First-principles data

trimanganese silicide (Mn₃Si) (space group #194) / r2SCAN meta-GGA / D_calc 6.36 g cm⁻³ / decomposition energy ΔEd (compound minus competing phases) 76 meV/atom / atomisation energy per atom 3.80 eV atom⁻¹ / D(EF) 0.50 per eV per atom [expt.: Mn3Si (Fm-3m): density = 6.72 g/cm³]
K13Cu15Te14 (space group P3) / optB86b-vdW / D_calc 4.53 g cm⁻³
CoHMnO₄ (space group #6) / r2SCAN+rVV10 / D_calc 5.44 g cm⁻³ / decomposition energy ΔEd (compound minus competing phases) 23 meV/atom / atomisation energy per atom 4.77 eV atom⁻¹
ordered Sr₀.₆Ca₀.₄O (space group #194) / r2SCAN meta-GGA / D_calc 4.47 g cm⁻³ / decomposition energy ΔEd (compound minus competing phases) 42 meV/atom / atomisation energy per atom 5.41 eV atom⁻¹
wurtzite-derived BeCN₂ / r2SCAN meta-GGA / D_calc 3.32 g cm⁻³ / atomisation energy per atom 5.72 eV atom⁻¹
orthorhombic lead monoxide / r2SCAN+rVV10 / D_calc 9.64 g cm⁻³ / decomposition energy ΔEd (compound minus competing phases) -193 meV/atom / atomisation energy per atom 4.24 eV atom⁻¹ [expt.: density = 9.642 g/cm³ (orthorhombic), cohesive energy = 3.4134 eV per atom (yellow, 0 K)]
MgW3CN4 (space group R3m) / r2SCAN meta-GGA / D_calc 12.13 g cm⁻³ / decomposition energy ΔEd (compound minus competing phases) 73 meV/atom / atomisation energy per atom 6.46 eV atom⁻¹ / D(EF) 0.03 per eV per atom
FeGaGe₂ (space group #12) / r2SCAN meta-GGA / D_calc 6.76 g cm⁻³ / decomposition energy ΔEd (compound minus competing phases) 287 meV/atom / atomisation energy per atom 3.59 eV atom⁻¹ / D(EF) 0.39 per eV per atom
TiSn2 (space group I4/mcm) / r2SCAN meta-GGA / D_calc 6.78 g cm⁻³ / atomisation energy per atom 3.92 eV atom⁻¹ / D(EF) 0.368 per eV per atom
Cs₂O₃Pb₂ (space group #199) / r2SCAN+rVV10 / D_calc 6.63 g cm⁻³ / decomposition energy ΔEd (compound minus competing phases) -48 meV/atom / atomisation energy per atom 3.76 eV atom⁻¹
LaMn₃P₄Pd₉Sb₃Sr (space group #174) / r2SCAN meta-GGA / D_calc 8.09 g cm⁻³ / decomposition energy ΔEd (compound minus competing phases) 44 meV/atom / atomisation energy per atom 4.21 eV atom⁻¹ / D(EF) 0.38 per eV per atom
Y2CuO4 (space group Cmce) / r2SCAN+U / D_calc 5.77 g cm⁻³ / decomposition energy ΔEd (compound minus competing phases) 23 meV/atom